Formula, Space group, Functional, E_form [eV/atom]
Na3BP2, No. 14, r2SCAN meta-GGA, -0.47
Te4O9, R-3, r2SCAN+rVV10, -1.10
La2CdO, Cmcm, r2SCAN meta-GGA, -1.65
Nb3Cu2, I4/mmm, r2SCAN+rVV10, 0.04
Hf7ZrO16, No. 119, r2SCAN+rVV10, -3.82
Nb4SiTe4, Pbam, DFT (PBEsol), -0.64
Sr2W2N5, C2/m, HSE06 hybrid DFT, -0.73
V8Mo4Cr, No. 12, r2SCAN meta-GGA, -0.07